Calculations on Rh<sub>5</sub>Mg<sub>3</sub>Si<sub>2</sub> [#127] with r2SCAN yield an average Bader charge of Mg of 1.61 e, an average Bader charge of Rh of -1.39 e and an average Bader charge of Si of 1.06 e.